First-principles data

formula	symmetry	method	result
hexagonal Cr4Al23	P6_3/mmc, #194	r2SCAN+rVV10	atomic volume 15 Å3/atom
monoclinic ScCr5	C2/m, #12	HSE06 hybrid DFT	electronic DOS in a window of about ±0.2 eV centered on the Fermi energy 0.627 states/eV per atom